Calculated properties

TaPd6Zn (P4/mmm), (113) surface by r2SCAN → surface energy γ 1.82 J/m^2